DFT results

Q: What does HSE06 at r²SCAN's lattice give for a N–Si defect pair (N_i–Si_Hf) in monoclinic HfO2 (P2_1/c) (q = +1, point group C1)?
A: The bond length N-O (the shortest at the defect) is 1.400 Å and the mean distance from Si to 3 O neighbours (for the defect's Si) is 1.633 Å.